Sc₄B [P6̄m2] by r²SCAN → formation enthalpy -0.3 eV atom⁻¹
RhCo₂ [P6₃/mmc], (112̄0) face by r²SCAN → work function φ 4.5 eV
Cs3NaRu2O8 [P-3m1] by r²SCAN → calculated E_gap 1.3 eV
Fe5Ga3O12 [Cm] by r2SCAN+U (remark: the magnetic order is undecided) → net magnetic moment μ 0.0 Bohr magnetons per atom
Th₈CrNi₃Si₂O₁₄ [Amm2] by r²SCAN → formation enthalpy -3.2 eV atom⁻¹
Cu₄SO₄Se [P4/n] by r2SCAN+rVV10 → D_calc 4.70 g/cm^3, ΔE vs. competing phases 123 meV per atom, atomisation energy per atom 4.05 eV atom⁻¹
ordered W₀.₅Mo₀.₅N₂ [P6̄m2] by r²SCAN → calculated E_gap 1.1 eV
Fe₂Ti₅C₅Sb [P4/mmm] by GGA-PBEsol → D_calc 6.30 g/cm^3, ΔE vs. competing phases 61 meV per atom, total density of states (TDOS) at E_F 0.38 per eV per atom
Ti₂CaTe₅ [P2₁/m] by r²SCAN (remark: the magnetic order is undecided) → maximum on-site magnetic moment 0.10 μ_B, net magnetization 0.00 T, absolute spin polarisation at the Fermi level 23 %, FM stabilisation energy against the most favourable competing order 1 meV per magnetic atom
SrLaCuMnO6 [R3] by r2SCAN+U → K_0 171 GPa
CuInSnGeAs4 [I-4] by r²SCAN → atomic volume 25 Å³/atom
AgPd₅Ni₃ [I4mm] by r²SCAN → net magnetic moment μ 0.4 Bohr magnetons per atom